Computed values

- pseudobrookite Sc2TiO5: r2SCAN+U+rVV10 ρ 3.64 g/cc, E_compound − E_competing phases 14 meV per atom
- Sr2Ga2O5 (Pbca, #61): HSE06 computed minimum direct energy gap 4.82 eV, computed E_g^SOC 4.82 eV
- LaCrSe3 (Pnma, #62): r2SCAN+rVV10 ρ 6.33 g/cc, E_compound − E_competing phases -26 meV per atom, atomization energy per atom 4.83 eV atom⁻¹
- Y2NiGaGe5 (Amm2, #38): r²SCAN lowest principal value of ρ_e-ph at 300 K from the r2SCAN functional 33.06 μΩ-cm, r2SCAN electrical resistivity anisotropy ratio (max/min) 5.37, r2SCAN electron-phonon resistivity at 77 K in the Ziman approximation 8.39 μΩ-cm, r2SCAN phonon-limited TCR at 300 K 0.352 % per K, Drude momentum relaxation time at T = 300 K calculated with r²SCAN 6.0 fs, plasma energy ħω_p (r2SCAN) 4.25 eV
- RbGdSe2 (R-3m, #166): HSE06 computed minimum direct energy gap 2.81 eV
- Cu2CdGeTe2S2 (C2, #5), temperature: 600, bands: hse06, carriers: holes, doping: 19: strained cells' stresses (r2SCAN+rVV10) longitudinal modulus M passed to AMSET 99 GPa
- AgZnGaTe3 (Cm, #8): r²SCAN LTC in the direction of easiest heat flow at 300 K from the phonon Boltzmann equation at the r2SCAN level 3.56 W/m·K
- CuMg7O8 (P4/mmm, #123): HSE06 (remark: with a line 88% as strong at 397 cm⁻¹) wavenumber of the most intense infrared band calculated with HSE06 425 cm-1
- Bi3AsSe3 (P21/m): phonons at Γ and the response to a field (r2SCAN) static dielectric constant used in AMSET 103.7, effective POP energy 17 meV
- NiRhAs (P4/nmm, #129): r²SCAN r2SCAN resistivity of a square wire of width 8 nm at 300 K, including any spin-orbit correction 51.5 μΩ-cm, τ_Drude(300 K) 33.0 fs, electrical resistivity due to phonon scattering at 77 K in the Ziman approximation, using r2SCAN with any correction for spin-orbit interaction 2.31 μΩ-cm, plasma energy ħω_p (r2SCAN) 3.31 eV, d ln ρ_e-ph/dT at T = 300 K (r2SCAN, SOC-corrected where applicable) 0.357 % per K, ρ_max/ρ_min over directions (r2SCAN, SOC-corrected where applicable) 1.31
- SrZn2Sb2 (P-3m1), (10-12) surface: r²SCAN E_surf 0.46 J/m2
- MnCo2Ga4 (P4/mmm), (112) surface: r²SCAN E_surf 1.43 J/m2
- CuGaSeS (I2_12_12_1, #24): Boltzmann equation in r2SCAN fraction of the phonon thermal conductivity carried by interband tunneling at 300 K (r2SCAN BTE) 1.69 %, max-to-min anisotropy ratio of the phonon thermal conductivity at 300 K from r²SCAN BTE calculations 1.05, r2SCAN BTE phonon thermal conductivity κ_ph in the direction of poorest heat conduction at 300 K 6.92 W/m·K, mean fractional phonon linewidth at T = 300 K from r²SCAN Boltzmann transport calculations 2.29 %, r2SCAN BTE lattice thermal conductivity at 300 K, averaged over x, y and z 7.11 W/m·K
- Zn2GeSiN4 (P2_1, #4): HSE06 computed minimum direct energy gap 4.18 eV, ρ 5.52 g/cc, E_compound − E_competing phases 6 meV per atom
- Y4ZnS2 (Cmcm, #63): r²SCAN superconducting gap variation across the Fermi surface (r2SCAN, SOC-corrected where applicable) 37 %, intrinsic London penetration depth from r²SCAN, with any correction for spin-orbit coupling 98 nm, r2SCAN superconducting coherence length in the clean limit, including any spin-orbit correction 183 nm, λ⟨ω²⟩ (r2SCAN, with any SOC correction) 155 meV², logarithmic average phonon frequency ω_log 13.0 meV
- Ho5NiPb3 (P63/mcm): r2SCAN, from the optical spectrum plasma frequency of the Drude term 2.29 eV